FeAl2O4 (I41/amd) | r2SCAN+U and HSE06 | highest polar LO phonon frequency 823 cm⁻¹
rock salt CsF (#225), hole carriers | HSE06 + SOC | absolute Seebeck coefficient S(T = 600 K) at doping level N = 1e+18 cm⁻³ 838 μV/K | absolute Seebeck coefficient S(T = 600 K) at doping level N = 1e+19 cm⁻³ 640 μV/K | absolute Seebeck coefficient S(T = 600 K) at doping level N = 1e+20 cm⁻³ 442 μV/K | absolute Seebeck coefficient S(T = 600 K) at doping level N = 1e+21 cm⁻³ 249 μV/K
Zr2FePdSb2 (#122), n-type conduction | r2SCAN + SOC (remark: The undoped crystal's own electrons and holes change the coefficient by 10 μV/K or more up to 10¹⁸ per cm³ at 600 K and up to 10¹⁹ at 900 K, and the second set's often at heavier doping and lower temperature too. Those values hang on the gap, and on giving electrons and holes the same relaxation time. HSE06 gives these bands a gap of 1.12 eV) | absolute Seebeck coefficient S(T = 900 K) at doping level N = 1e+18 cm⁻³ -189 μV/K | absolute Seebeck coefficient S(T = 900 K) at doping level N = 1e+19 cm⁻³ -456 μV/K | absolute Seebeck coefficient S(T = 900 K) at doping level N = 1e+20 cm⁻³ -328 μV/K | absolute Seebeck coefficient S(T = 900 K) at doping level N = 1e+21 cm⁻³ -159 μV/K
La3VO5(OH)3 (#11) | r2SCAN+U | average on-site harmonic force constant for lanthanum 202 N/m | average on-site harmonic force constant for vanadium 537 N/m | average on-site harmonic force constant for oxygen 237 N/m | average on-site harmonic force constant for hydrogen 276 N/m
B20 PtAl (P213) | r2SCAN meta-GGA | minimum platinum–aluminum bond distance d_min 2.60 Å
KYbSiS4 (#4), 600 K | r2SCAN meta-GGA | ω at 50% κph accumulation 31 cm⁻¹ | ω at 90% κph accumulation 62 cm⁻¹
orthorhombic SnSe (#62), n-type conduction | PBEsol on HSE06 bands + SOC | carrier drift mobility in the a direction at room temperature 220 cm² V⁻¹ s⁻¹ | drift mobility along the b axis at room temperature 450 cm² V⁻¹ s⁻¹ | μ_drift (∥ c, 300 K) 410 cm² V⁻¹ s⁻¹
BaLaCuSe3 (#63) | r2SCAN and r2SCAN+rVV10 | static εr 13.9